Calculated properties

We ran HSE on the F_O–F_O complex in rutile titanium dioxide [P42/mnm] (charge 0, spin 1, about C2 symmetry, nucleus: O with 3 Ti at 1.89 to 2.03 Å, 2.03 Å from the atom with the most spin, mean of 2 alike) and found that its isotropic ¹⁷O hyperfine coupling a is 2.84 MHz, its axial ¹⁷O hyperfine coupling b (A∥ = a + 2b) is -1.16 MHz, its quadrupole coupling eQVzz/h of ¹⁷O is 1.37 MHz, its field-gradient asymmetry η is 0.78, its net spin on the atom (in its Voronoi cell) is 0.013 electrons and its net s spin on the atom (in its PAW sphere) is -0.001 electrons. When one impact of a neutral 5 eV H atom on free monolayer of h-BN (incident along the normal, on a line that passes 0.71 Å from B at the top and 0.73 Å from N at the top, slab at 0 K, at the moment of the greatest force on the projectile) is calculated with PBEsol on r²SCAN geometries (remark: not checked against measurements; one trajectory, not a mean), the potential energy (relative to the slab at rest and the projectile far away) is 4.23 eV. We ran optB88-vdW//rev-vdW-DF2 on Cu(P(CH3)3)(acac) adsorbed on Al-terminated θ-CuAl2(001) precovered with 10.9 Al per nm² (1.83 nm² cell, acac: acetylacetonate) (remark: the same calculation in rev-vdW-DF2 missed its lab check on clean surfaces; the surface itself rearranges; an adsorbed state may be short-lived; it may split as it lands; a bond is so stretched that an adsorbate may be little more than its pieces; the clean surface was searched harder than the layer; it binds differently on the clean surface) and found that its change in adsorption energy from the clean surface (positive if weaker) is 0.77 eV. When a Zn atom (bonded to 4 O; 2.69 Å from the defect) at interstitial H (charge +1; as a hydroxyl; nearest metals Ga at 2.4 Å, Zn at 2.6 Å, Zn at 2.6 Å, Ga at 2.6 Å and Zn at 2.7 Å) in non-crystalline Ga-Zn oxide of metal composition Ga:Zn = 1:1 is calculated with r²SCAN (remark: such values missed their lab check; a learned potential made the glass), the quadrupole coupling C_Q of ⁶⁷Zn is -13.3 MHz and the field-gradient asymmetry η is 0.51. We ran transition-state theory on RPBE with PBEsol's prefactor on one adsorbed B atom on an Rh(111) substrate (remark: the same calculation in r2SCAN+rVV10 missed its lab check on barriers) and found that its rate per path of hopping in the easiest direction (25 °C) is 86000 s⁻¹, its rate per path of hopping in the easiest direction (100 °C) is 3.6e+06 s⁻¹, its rate per path of hopping in the easiest direction (250 °C) is 2.5e+08 s⁻¹ and its rate per path of hopping in the easiest direction (400 °C) is 2.7e+09 s⁻¹. We ran r²SCAN with a full core hole on an O atom (neighbours Ga at 1.82 Å (which has 4 O), Zn at 1.93 Å (4 O), In at 2.04 Å (5 O)) in amorphous phase of In-Ga-Zn-O with 1:1:2 cation stoichiometry (sample 5, generated by quenching, no defect introduced, smeared by 1 eV, energy axis anchored to the peak position measured for ZnO) (remark: not checked against measurements; a learned potential made the glass) and found that its peak cross-section of the O K-edge absorption (1st of 3 peaks) is 0.83 Mb, its peak cross-section of the O K-edge absorption (2nd of 3 peaks) is 0.82 Mb and its peak cross-section of the O K-edge absorption (3rd of 3 peaks) is 0.80 Mb. When an O atom (bonded to 3 Ga; 3.18 Å from the defect) at interstitial H (charge -1; as H on metal; nearest metals Ga at 1.5 Å, Ga at 2.5 Å, Ga at 3.0 Å, Ga at 3.1 Å and Ga at 3.3 Å) in non-crystalline In-Ga oxide of metal composition In:Ga = 1:2 is calculated with LAK on r²SCAN geometries (remark: such values missed their lab check; a learned potential made the glass; usually not the lowest form at this charge), the quadrupole coupling C_Q of ¹⁷O is 5.32 MHz. We ran PBEsol on r²SCAN geometries on Hf diffusion via vacancies in scandium trialuminide [Pm-3m] (Hf on an Al site next to an Al vacancy, the lowest-energy complex having Hf shifted to Sc's site, μ limits set by elemental references or spontaneous vacancies, other phases excluded) (remark: the same calculation in r2SCAN missed its lab check; an upper bound; diffusion in real samples may be far faster) and found that its activation energy of diffusion with equilibrium vacancies (Al-rich) is 2.59 eV and its activation energy of diffusion with equilibrium vacancies (Sc-rich) is 1.96 eV. We ran a mean-field microkinetic model on rev-vdW-DF2 (worse than guessing on published processes) on thermal ALD of Mo on Mo(110) from MoCp2Cl2, then (CH3)3CNH2 (doses: 10 Pa for 2 s then 100 Pa for 10 s, with 5 s purges) (remark: this model missed its lab check; the precursor already loosens a ligand as it lands; the model has no sink for the precursor's carbon, so any that stays limits growth; no growth of Mo, with solid C favoured; that may be false, as this functional puts deposition too far uphill) and found that its net Mo growth per cycle (100 °C) is 0.00 atoms/nm², its net Mo growth per cycle (200 °C) is 0.00 atoms/nm², its net Mo growth per cycle (300 °C) is 0.00 atoms/nm² and its net Mo growth per cycle (400 °C) is 0.00 atoms/nm². We ran r²SCAN+rVV10 on an F atom (bonded to H, and to Hf of the surface; donating an H bond to O) of intact adsorbed HF on hydroxyl-covered monoclinic HfO2(001) with a bridging OH density of 7.6 × 10¹⁴ cm⁻² (surface coverage 0.95 nm⁻²) (remark: at best metastable, as a reacted form is lower) and found that its bond length F-H is 1.01 Å, its bond length F-Hf (to the surface) is 2.42 Å, its hydrogen-bond length from H to its acceptor (donated to O) is 1.50 Å and its height above the adsorbate-free surface's top heavy atom is 0.7 Å. We ran DD-PBE0 on HSE06 geometries on the Ni_La defect in hexagonal lanthana [P-3m1] (charge 0, spin 3/2, about C3v symmetry, nucleus: La with 7 O at 2.36 to 2.77 Å, 3.93 Å from the atom with the most spin, mean of 6 alike) and found that its net spin on the atom (in its Voronoi cell) is 0.005 electrons. We ran ωB97M-V//ωB97X-D3(BJ) on the gas-phase dissociation Se(NH2)(NEt2)⁻ → Se(NEt2) + NH2⁻ (remark: not checked against measurements; the ion is at best metastable) and found that its dissociation energy at 0 K is 1.38 eV. We ran HSE06 ΔSCF on a Zr atom (bonded to 4 O at 1.96 to 2.12 Å; 2.0 Å from the defect's centre; 0.7 Å into the amorphous ZrO2 from the interface) at an O vacancy (charge 0; 1.1 Å into the amorphous Al2O3 from the interface) in a stack of non-crystalline ZrO2 layer over a non-crystalline Al2O3 underlayer (remark: atoms' shifts narrowly missed their lab check; one small model of the interface) and found that its core-level Zr 3d binding-energy shift (relative to the mean line inside the amorphous ZrO2 without the defect) is -0.93 eV. We ran HSE on the W_Hf–V_O complex in HZO [Pc] (polar orthorhombic phase, Hf and Zr in alternate (001) planes, charge 0, spin 1, on the O site with 2 Hf and 2 Zr at a mean 2.19 Å, about C1 symmetry, nucleus: O with 1 W at 2.07 Å, 1 Hf at 2.12 Å and 1 Zr at 2.12 Å, 2.07 Å from the atom with the most spin) and found that its principal ¹⁷O hyperfine value (smallest in size) is 0.28 MHz, its principal ¹⁷O hyperfine value (middle in size) is -0.80 MHz, its principal ¹⁷O hyperfine value (largest in size) is 6.34 MHz and its core-polarization part of the isotropic ¹⁷O hyperfine coupling is 1.48 MHz. We ran LAK on r²SCAN geometries on an In atom (bonded to 6 O; 3.69 Å from the defect) at an O vacancy holding one H (charge +1; as H on metal; the missing O was bonded to 1 In, 2 Ga and 1 Zn; nearest metals Ga at 1.8 Å, Zn at 2.1 Å, Ga at 2.3 Å, In at 2.4 Å and Ga at 3.5 Å) in amorphous phase of In-Ga-Zn-O with 1:4:1 cation stoichiometry (remark: such values missed their lab check, which had only other elements; a learned potential made the glass) and found that its quadrupole coupling C_Q of ¹¹⁵In is -296 MHz. When one adsorbed Pt atom on an Ag(100) substrate is calculated with GGA-PBEsol (remark: the same calculation in r2SCAN+rVV10 missed its lab check on barriers), the hopping diffusion barrier in the easiest direction is 1.145 eV and the barrier for exchange with a surface atom is 0.513 eV.